Relaxed structures from a DFT study of a neutral Sn atom on Al's site in clean AlN(11-20)

They can include metastable forms, forms that only their symmetry keeps from distorting, and reference structures, such as a clean host or a free molecule. Many lattices were held, and may come from another functional. Learned potentials proposed many of the starting structures, and made any amorphous part.

A slab (63 Al, 16 H, 64 N and 1 Sn atoms, net moment 1 μB), relaxed in r2SCAN+rVV10 with the first 32 atoms held:
144
Lattice="10.7519 0 0 0 9.9456 0 0 0 25" pbc="T T F"
H 1.041 1.994 6
H 6.417 1.994 6
H 4.335 4.48 6
H 9.71 4.48 6
H 1.041 6.966 6
H 6.417 6.966 6
H 4.335 9.453 6
H 9.71 9.453 6
H 4.064 2.213 6.469
H 9.44 2.213 6.469
H 1.312 4.699 6.469
H 6.688 4.699 6.469
H 4.064 7.186 6.469
H 9.44 7.186 6.469
H 1.312 9.672 6.469
H 6.688 9.672 6.469
Al 3.584 0 7.3
Al 8.96 0 7.3
N 3.584 1.898 7.3
N 8.96 1.898 7.3
Al 1.792 2.486 7.3
Al 7.168 2.486 7.3
N 1.792 4.385 7.3
N 7.168 4.385 7.3
Al 3.584 4.973 7.3
Al 8.96 4.973 7.3
N 3.584 6.871 7.3
N 8.96 6.871 7.3
Al 1.792 7.459 7.3
Al 7.168 7.459 7.3
N 1.792 9.357 7.3
N 7.168 9.357 7.3
Al 0.871 0.021 8.846
Al 6.24 0.026 8.838
Al 4.497 2.508 8.849
Al 9.885 2.506 8.845
Al 0.869 4.997 8.838
Al 6.239 5.004 8.809
Al 4.497 7.486 8.85
Al 9.882 7.485 8.845
N 0.912 1.909 8.862
N 6.278 1.908 8.857
N 4.461 4.403 8.875
N 9.849 4.396 8.854
N 0.911 6.884 8.864
N 6.287 6.889 8.874
N 4.461 9.37 8.866
N 9.839 9.37 8.865
N 7.219 4.35 10.288
Al 3.563 0.016 10.408
Al 8.969 0.017 10.42
N 3.578 1.906 10.383
N 8.982 1.907 10.395
Al 7.189 2.445 10.397
Al 1.784 2.496 10.418
N 1.754 4.394 10.389
Al 3.523 4.993 10.395
Al 8.997 4.991 10.401
N 3.587 6.886 10.399
N 8.961 6.886 10.393
Al 1.784 7.475 10.42
Al 7.191 7.527 10.392
N 1.777 9.368 10.394
N 7.162 9.408 10.39
Al 0.89 0.005 11.969
Al 6.266 0.02 11.974
N 0.898 1.904 11.964
N 6.274 1.942 11.97
Al 4.44 2.432 11.974
Al 9.858 2.489 11.977
N 4.33 4.337 11.963
N 9.834 4.393 11.971
Al 0.883 4.975 11.974
Sn 6.269 4.964 12.003
N 0.893 6.871 11.96
N 6.271 7.023 11.962
Al 4.437 7.521 11.969
Al 9.855 7.465 11.973
N 4.463 9.402 11.961
N 9.849 9.359 11.963
N 3.572 1.886 13.529
N 8.978 1.885 13.521
Al 1.78 2.475 13.546
N 1.762 4.374 13.521
N 3.581 6.865 13.5
N 8.953 6.866 13.514
Al 1.78 7.453 13.536
N 1.781 9.348 13.508
N 7.166 9.388 13.518
Al 8.971 9.94 13.542
Al 7.185 2.424 13.587
Al 3.532 4.97 13.576
Al 9.005 4.971 13.582
Al 7.184 7.508 13.578
Al 3.567 9.942 13.551
N 7.233 4.325 13.663
N 0.904 1.879 15.083
N 6.273 1.873 15.1
Al 4.483 2.468 15.092
Al 9.863 2.467 15.1
N 4.476 4.37 15.065
N 9.862 4.365 15.105
Al 0.893 4.954 15.1
N 0.899 6.854 15.069
N 6.278 6.853 15.063
Al 4.482 7.44 15.077
Al 9.857 7.44 15.092
N 4.465 9.338 15.071
N 9.842 9.338 15.078
Al 0.885 9.927 15.078
Al 6.258 9.931 15.1
Al 6.264 4.958 15.202
N 3.587 1.863 16.639
N 8.96 1.856 16.65
N 1.815 4.349 16.632
N 3.571 6.828 16.607
N 8.957 6.828 16.637
N 1.786 9.32 16.621
N 7.165 9.304 16.628
Al 1.812 2.455 16.696
Al 7.176 2.463 16.732
N 7.172 4.343 16.69
Al 3.606 4.938 16.71
Al 8.936 4.929 16.728
Al 1.803 7.426 16.678
Al 7.165 7.406 16.707
Al 3.565 9.914 16.691
Al 8.936 9.906 16.696
Al 6.091 0.013 18.012
Al 0.739 0.051 18.004
Al 10.017 2.547 18.027
Al 4.647 2.569 18.027
Al 0.772 5.038 18.009
Al 4.625 7.493 17.993
Al 10.001 7.506 18.022
N 0.9 1.818 18.166
N 6.249 1.774 18.159
N 4.502 4.333 18.168
N 9.903 4.315 18.167
N 0.9 6.811 18.157
N 6.252 6.815 18.153
N 4.444 9.262 18.161
N 9.856 9.279 18.163
Al 6.245 4.984 18.337

A slab (63 Al, 16 H, 64 N and 1 Sn atoms, net moment 1 μB), relaxed in r2SCAN+rVV10 with the first 32 atoms held:
144
Lattice="10.7519 0 0 0 9.9456 0 0 0 25" pbc="T T F"
H 1.041 1.994 6
H 6.417 1.994 6
H 4.335 4.48 6
H 9.71 4.48 6
H 1.041 6.966 6
H 6.417 6.966 6
H 4.335 9.453 6
H 9.71 9.453 6
H 4.064 2.213 6.469
H 9.44 2.213 6.469
H 1.312 4.699 6.469
H 6.688 4.699 6.469
H 4.064 7.186 6.469
H 9.44 7.186 6.469
H 1.312 9.672 6.469
H 6.688 9.672 6.469
Al 3.584 0 7.3
Al 8.96 0 7.3
N 3.584 1.898 7.3
N 8.96 1.898 7.3
Al 1.792 2.486 7.3
Al 7.168 2.486 7.3
N 1.792 4.385 7.3
N 7.168 4.385 7.3
Al 3.584 4.973 7.3
Al 8.96 4.973 7.3
N 3.584 6.871 7.3
N 8.96 6.871 7.3
Al 1.792 7.459 7.3
Al 7.168 7.459 7.3
N 1.792 9.357 7.3
N 7.168 9.357 7.3
Al 0.87 0.026 8.843
Al 6.236 0.027 8.83
N 6.27 1.898 8.849
Al 4.497 2.511 8.846
Al 9.886 2.516 8.841
N 9.873 4.404 8.843
Al 0.88 5.005 8.833
Al 6.251 4.998 8.828
Al 9.881 7.486 8.842
N 0.913 1.912 8.865
N 4.457 4.403 8.878
N 0.913 6.892 8.869
N 6.294 6.896 8.882
Al 4.5 7.478 8.855
N 4.457 9.363 8.871
N 9.842 9.369 8.865
N 7.303 4.284 10.215
Al 3.554 0.023 10.401
Al 8.976 0.024 10.414
N 3.569 1.903 10.377
N 9.001 1.901 10.4
Al 7.198 2.428 10.381
Al 1.787 2.514 10.414
N 1.749 4.411 10.391
Al 3.538 4.993 10.416
Al 9.008 4.992 10.382
N 3.582 6.9 10.417
N 8.961 6.896 10.4
Al 1.783 7.483 10.421
Al 7.19 7.557 10.399
N 1.767 9.376 10.402
N 7.172 9.439 10.381
Sn 6.197 5.034 11.875
Al 0.887 0.026 11.967
Al 6.263 0.004 11.97
N 0.899 1.926 11.975
N 6.261 1.934 11.965
Al 4.42 2.422 11.974
Al 9.858 2.515 11.963
N 4.208 4.275 12.015
N 9.837 4.417 11.974
Al 0.882 4.995 11.969
N 0.888 6.893 11.975
N 6.288 7.212 12.006
Al 9.848 7.483 11.97
Al 4.444 7.555 11.972
N 4.435 9.44 11.977
N 9.845 9.379 11.979
Al 8.969 0.044 13.539
N 8.967 1.933 13.521
Al 1.773 2.514 13.542
Al 7.162 2.471 13.544
Al 8.969 5.004 13.548
N 3.574 6.896 13.521
N 8.951 6.903 13.532
Al 1.772 7.482 13.536
N 1.768 9.375 13.528
Al 3.554 0.022 13.555
N 3.554 1.898 13.561
N 1.725 4.411 13.554
N 7.195 4.371 13.61
Al 3.504 4.993 13.573
Al 7.186 7.571 13.585
N 7.174 9.454 13.562
Al 0.878 0.026 15.076
Al 6.248 0.045 15.096
N 0.887 1.924 15.095
N 6.259 1.936 15.105
Al 4.464 2.515 15.08
Al 9.847 2.518 15.077
N 4.449 4.42 15.097
N 9.826 4.417 15.11
Al 0.86 5.003 15.097
Al 6.249 5.004 15.106
N 0.892 6.901 15.096
N 6.276 6.906 15.094
Al 4.474 7.483 15.073
Al 9.851 7.489 15.081
N 4.459 9.379 15.095
N 9.835 9.387 15.096
N 8.942 1.915 16.645
N 3.572 6.884 16.644
N 8.946 6.888 16.65
N 1.779 9.371 16.645
Al 3.557 0.017 16.69
Al 8.932 0.019 16.689
N 3.569 1.913 16.651
Al 1.789 2.501 16.69
Al 7.163 2.508 16.698
N 1.775 4.398 16.654
N 7.148 4.403 16.669
Al 3.554 4.99 16.7
Al 8.928 4.992 16.701
Al 1.792 7.476 16.689
Al 7.166 7.478 16.701
N 7.152 9.373 16.656
Al 0.724 0.117 18.005
Al 6.097 0.117 18.018
Al 4.621 2.603 18.014
Al 9.999 2.602 18.008
Al 0.723 5.088 18.017
Al 6.095 5.091 18.031
Al 4.621 7.578 18.007
Al 10.003 7.577 18.009
N 0.881 1.884 18.177
N 6.257 1.885 18.185
N 4.459 4.371 18.188
N 9.839 4.37 18.185
N 0.885 6.857 18.178
N 6.255 6.861 18.186
N 4.461 9.345 18.18
N 9.841 9.345 18.176
